Computed values

When Ga on Al's site next to Ge on Al's site in wurtzite AlN (space group P63mc) (charge 0, spin 1/2, about Cs symmetry, nucleus: N with 4 Al at 1.88 to 1.89 Å, 4.8 Å from the atom with the most spin) is calculated with hybrid DFT (HSE06) (remark: this charge is never the stable one), the ¹⁴N quadrupole coupling constant e²qQ/h is -0.15 MHz, the η$_{Q}$ is 0.85, the local spin population from Voronoi analysis is 0.010 electrons, the N$_{s}$↑ − N$_{s}$↓ in the atom's PAW sphere is 0.003 electrons and the local p-channel spin population (PAW-sphere projection) is 0.004 electrons.